Calculations on SiBr3 in R-3 (at 1 GPa) with GW (G0W0 from HSE06) yield a calculated band gap of 6.95 eV.
With HSEsol, we obtain for Ni5 Pt1 in Cmmm, No. 65 (keeping the CoNi5 lattice) a calculated band gap of 0.00 eV.
Calculations on Mg2 Nb2 Zr1 in I4/mmm, No. 139 (keeping the Mg2Hf2Zr lattice) with PBEsol yield a calculated band gap of 0.00 eV.
Calculations on Ni4 Sn1 Y1 in Cmmm, No. 65 (keeping the YNi4Ge lattice) with HSE06 yield a calculated band gap of 0.00 eV.
With HSE06, we obtain for H6 Mg2 Sr1 in P-31m, No. 162 (ε_biax = -2.25% in the (11-20) plane, all other strains zero) a calculated band gap of 3.95 eV.
With HISS, we obtain for Au1 Ca1 Si1 Zn2 in I4mm, No. 107 (under uniaxial strain of -2.4% in the [100] direction) a calculated band gap of 0.00 eV.
With PBEsol, we obtain for Au1 Bi2 Ga1 in R3m, No. 160 (under 3 GPa) a calculated band gap of 0.00 eV.
Calculations on Hf1 O4 Pb1 in I4_1md, No. 109 with PBEsol0 yield a calculated band gap of 3.20 eV.
With r2SCAN+rVV10, we obtain for Mo1 Se1 Te1 in R3m, No. 160 (ε_biax = +3% in the (0001) plane, all other strains zero) a calculated band gap of 0.49 eV.
With OFR2, we obtain for Co1 N1 Pd1 Zn2 in P4/mmm, No. 123 a calculated band gap of 0.00 eV.
Calculations on Cd1 Se3 Zn2 in I2_12_12_1, No. 24 with HSE06 yield a calculated band gap of 1.21 eV.
Calculations on Ca6Al3GaAs8 in P1 with HSE06 yield a calculated band gap of 1.65 eV.
With HSE06, we obtain for Cd4 Hg1 S1 Te4 in R3m, No. 160 (under biaxial strain of +1.6% in the (0001) plane) a calculated band gap of 0.75 eV.
Calculations on Al4 Ga1 N5 in R3m, No. 160 (under 8 GPa) with mTASK yield a calculated band gap of 4.23 eV.
With HSE06, we obtain for Hf4Ga3Si5 in Cm a calculated band gap of 0.00 eV.
With MS0, we obtain for Sc4As3Se in Cmmm a calculated band gap of 0.00 eV.
Calculations on Cu1 In1 Mg1 S4 Zn1 in I-4, No. 82 (+2.25% [001]/[110] shear strain) with PBEsol yield a calculated band gap of 0.95 eV.
With HSE06, we obtain for Na2NiO2 in R-3m a calculated band gap of 0.00 eV.
With r2SCAN+D4, we obtain for I5 In1 Na4 in Immm, No. 71 a calculated band gap of 2.61 eV.
Calculations on Ba1 Ga1 Li1 Sb2 in I-4m2, No. 119 (keeping the LiBaInSb2 lattice) with WC yield a calculated band gap of 0.00 eV.
Calculations on C3 Ta1 Ti1 V1 in C2, No. 5 with HSE06 yield a calculated band gap of 0.00 eV.
With PBEsol, we obtain for L21 MnIr2Ga a calculated band gap of 0.00 eV.
Calculations on S7 Se1 Sn2 Ta2 in P3m1, No. 156 with HSE06 yield a calculated band gap of 0.00 eV.
Calculations on Rb4RuO4 in C2/m with r2SCAN+D3(BJ)-ATM yield a calculated band gap of 0.62 eV.